Computed values

| Compound | System | Functional | Remark | Result |
|---|---|---|---|---|
| pristine amorphous HfO2 | reaction [C4H9S]* + Ru(tmm)(CO)3 → [C4H9S]Ru(tmm)(CO)2* + CO (Ru(tmm)(CO)3 = tricarbonyl(trimethylenemethane)ruthenium) at a full inhibitor layer of butanethiol (bound by BuSH → C4H9S* + H*; 0.8 per nm²), lateral cell area 1.19 nm², under 10 Pa of gas | transition-state theory on ωB97M-V//r2SCAN+rVV10 | not checked against measurements; an unconfirmed saddle; one patch of a glass that a learned potential made; with estimated vibrations | log10 of the net rate per site in s⁻¹, ignoring competing reactions (150 °C) -7.5; log10 of the net rate per site in s⁻¹, ignoring competing reactions (250 °C) -5.3; log10 of the net rate per site in s⁻¹, ignoring competing reactions (350 °C) -4.5 |
| bare Co(0001) | reaction Hf(NEtMe)4 → Hf(NEtMe)3* + NEtMe* (Hf(NEtMe)4 = tetrakis(ethylmethylamido)hafnium), 1.47 nm² cell, gas at 10 Pa | transition-state theory on r2SCAN+rVV10 | this method missed its lab check on sticking probabilities; crowded by its periodic images; from a constrained structure, not a true saddle; with estimated vibrations | log10 of the net rate per site in s⁻¹, ignoring competing reactions (150 °C) 4.1; log10 of the net rate per site in s⁻¹, ignoring competing reactions (250 °C) 4.1; log10 of the net rate per site in s⁻¹, ignoring competing reactions (350 °C) 4.0; log10 of the net rate per site in s⁻¹, ignoring competing reactions (450 °C) 3.6 |
| amorphous MoO3, OH coverage 4.1 nm⁻² (native MoOx model) | reaction C2H5O* + H2 → EtOH + H* at a full inhibitor layer of ethanol (bound by EtOH + OH* → C2H5O* + H2O; 3.4 per nm²), lateral cell area 1.46 nm², under 10 Pa of gas | transition-state theory on rev-vdW-DF2//r2SCAN+rVV10 | r2SCAN+rVV10 missed its lab check on layers' densities and losses; one patch of a glass that a learned potential made; the loss may only thin the layer | log10 of the net rate per site in s⁻¹, ignoring competing reactions (150 °C) -15.7; log10 of the net rate per site in s⁻¹, ignoring competing reactions (250 °C) -12.1; log10 of the net rate per site in s⁻¹, ignoring competing reactions (350 °C) -9.8; log10 of the net rate per site in s⁻¹, ignoring competing reactions (450 °C) -8.2 |
| pristine (110) surface of NiAl | reaction Hf(NMe2)4 → Hf(NMe2)3* + NMe2* (Hf(NMe2)4 = tetrakis(dimethylamido)hafnium) at a full inhibitor layer of butanethiol (bound by BuSH → C4H9S* + ½ H2; 6.5 per nm²), less one molecule per cell,, lateral cell area 0.92 nm², under 10 Pa of gas | transition-state theory on rev-vdW-DF2//r2SCAN+rVV10 | not checked against measurements; a lower path may exist; a product has no bond to the surface, and might desorb; a surface atom is drawn up, over an unknown barrier; an inhibitor lifts off the surface, over an unknown barrier; an unconfirmed saddle; includes a rearrangement of the surface; the inhibitors move aside, over an unknown barrier; the product can fall back, so it assumes a further step that takes 1 s; the reference layer relaxed to a lower form; with estimated vibrations | log10 of the net rate per site in s⁻¹, ignoring competing reactions (150 °C) -37.5; log10 of the net rate per site in s⁻¹, ignoring competing reactions (250 °C) -34.1; log10 of the net rate per site in s⁻¹, ignoring competing reactions (350 °C) -31.8 |
| methylated a-SiO2 slab modeling SiOCH, bearing 2.8 Si-CH3 groups and 1.4 OH groups per nm² | reaction O-H* + Cu(hfac)2 → O-Cu(hfac)* + Hhfac (Cu(hfac)2 = bis(hexafluoroacetylacetonato)copper) at a full inhibitor layer of (dimethylamino)trimethylsilane (bound by SiMe3(NMe2) + H* → SiC3H9* + C2H7N; 0.7 per nm²), lateral cell area 1.45 nm², under 10 Pa of gas | transition-state theory on optB88-vdW//r2SCAN+rVV10 | not checked against measurements; crowded by its periodic images; no saddle was found; one patch of a glass that a learned potential made; the products lie above the transition state; the slab may have a lower form; with estimated vibrations | log10 of the net rate per site in s⁻¹, ignoring competing reactions (150 °C) -8.7; log10 of the net rate per site in s⁻¹, ignoring competing reactions (250 °C) -6.0; log10 of the net rate per site in s⁻¹, ignoring competing reactions (350 °C) -4.6 |
| bare W(110) surface | reaction [C4H9S]* + Ta(NMe2)5 → NMe2* + [C4H9S]Ta(NMe2)4 (Ta(NMe2)5 = pentakis(dimethylamido)tantalum) at a full inhibitor layer of butanethiol (bound by BuSH → C4H9S* + ½ H2; 6.1 per nm²), lateral cell area 1.48 nm², under 10 Pa of gas | transition-state theory on optB88-vdW//r2SCAN+rVV10 | not checked against measurements; a surface atom is drawn up, over an unknown barrier; an inhibitor lifts off the surface, over an unknown barrier; from a constrained structure, not a true saddle; the final products' energy is unknown; with estimated vibrations | log10 of the net rate per site in s⁻¹, ignoring competing reactions (150 °C) -117.6; log10 of the net rate per site in s⁻¹, ignoring competing reactions (250 °C) -96.3; log10 of the net rate per site in s⁻¹, ignoring competing reactions (350 °C) -81.9 |
| amorphous Al2O3 with 7.2 OH/nm² | reaction MoCl5 → MoCl4* + Cl* at a full inhibitor layer of octylphosphonic acid (bound by OctPO3H2 → OctPO3H2*; 4.5 per nm²), less one molecule per cell,, lateral cell area 1.11 nm², under 10 Pa of gas | transition-state theory on optB88-vdW//r2SCAN+rVV10 | not checked against measurements; a product has no bond to the surface, and might desorb; a surface atom is drawn up, over an unknown barrier; an unconfirmed saddle; one patch of a glass that a learned potential made; the reference layer relaxed to a lower form; the slab has a lower form; with estimated vibrations | log10 of the net rate per site in s⁻¹, ignoring competing reactions (250 °C) -10.1; log10 of the net rate per site in s⁻¹, ignoring competing reactions (400 °C) -8.4; log10 of the net rate per site in s⁻¹, ignoring competing reactions (550 °C) -7.4 |
| bare Cu(111) surface | reaction [C11H19O2]* + Ru(tmm)(CO)3 → [C11H19O2]Ru(tmm)(CO)2* + CO (Ru(tmm)(CO)3 = tricarbonyl(trimethylenemethane)ruthenium) at a full inhibitor layer of 2,2,6,6-tetramethyl-3,5-heptanedione (enol) (bound by Hthd → C11H19O2* + ½ H2; 1.3 per nm²), lateral cell area 1.48 nm², under 10 Pa of gas | transition-state theory on optB88-vdW//r2SCAN+rVV10 | not checked against measurements; from a constrained structure, not a true saddle; with estimated vibrations | log10 of the net rate per site in s⁻¹, ignoring competing reactions (150 °C) -17.2; log10 of the net rate per site in s⁻¹, ignoring competing reactions (250 °C) -14.1; log10 of the net rate per site in s⁻¹, ignoring competing reactions (350 °C) -12.0 |
| amorphous WO3 with 4.1 OH per nm² (a model of tungsten's native oxide) | reaction [C2H5O]* + MoCl5 → Cl* + [C2H5O]MoCl4 at a full inhibitor layer of ethanol (bound by EtOH + OH* → C2H5O* + H2O; 3.4 per nm²), less one molecule per cell,, 1.46 nm² cell, gas at 10 Pa | transition-state theory on r2SCAN+rVV10 | not checked against measurements; a higher saddle may lie on the way; a lower path may exist; an unconfirmed saddle; one patch of a glass that a learned potential made; with estimated vibrations | log10 of the net rate per site in s⁻¹, ignoring competing reactions (250 °C) -9.5; log10 of the net rate per site in s⁻¹, ignoring competing reactions (400 °C) -7.6; log10 of the net rate per site in s⁻¹, ignoring competing reactions (550 °C) -6.3 |
| pristine (100) surface of TiN | reaction [C4H9S]* + TiBr4 → Br* + [C4H9S]TiBr3 at a full inhibitor layer of butanethiol (bound by BuSH → C4H9S* + ½ H2; 5.6 per nm²), lateral cell area 1.78 nm², under 10 Pa of gas | transition-state theory on optB88-vdW//r2SCAN+rVV10 | not checked against measurements; a higher saddle may lie on the way; from a constrained structure, not a true saddle; other bonds change too; the reference layer relaxed to a lower form; the top may be a constrained point on the way into the layer; with estimated vibrations | log10 of the net rate per site in s⁻¹, ignoring competing reactions (250 °C) -25.8; log10 of the net rate per site in s⁻¹, ignoring competing reactions (400 °C) -20.3; log10 of the net rate per site in s⁻¹, ignoring competing reactions (550 °C) -16.8 |
| bare Ru(0001) surface | reaction CoCp2 → Co(C5H5)* + C5H5* (CoCp2 = bis(cyclopentadienyl)cobalt) at a full inhibitor layer of butanethiol (bound by BuSH → C4H9S* + ½ H2; 5.7 per nm²), less one molecule per cell,, lateral cell area 1.57 nm², under 10 Pa of gas | transition-state theory on r2SCAN+rVV10 | not checked against measurements; an upper limit; from a constrained structure, not a true saddle; the final products' energy is unknown; the true top may be higher; with estimated vibrations | log10 of the net rate per site in s⁻¹, ignoring competing reactions (150 °C) -11.6; log10 of the net rate per site in s⁻¹, ignoring competing reactions (250 °C) -9.6; log10 of the net rate per site in s⁻¹, ignoring competing reactions (350 °C) -8.2 |
| bare c-TaN(100) (distorted) | reaction pyridine → C5H4N* + H* (by C-H scission, on the surface's metal atoms), lateral cell area 1.54 nm², under 10 Pa of gas | transition-state theory on rev-vdW-DF2//r2SCAN+rVV10 | this method missed its lab check on sticking probabilities; a structure isn't fully relaxed; assumes that the H is carried off; its electronic state is in doubt; the ideal slab's distortion is peculiar to this cell | log10 of the net rate per site in s⁻¹, ignoring competing reactions (150 °C) -0.1; log10 of the net rate per site in s⁻¹, ignoring competing reactions (250 °C) 2.6; log10 of the net rate per site in s⁻¹, ignoring competing reactions (350 °C) 4.1; log10 of the net rate per site in s⁻¹, ignoring competing reactions (450 °C) 4.3 |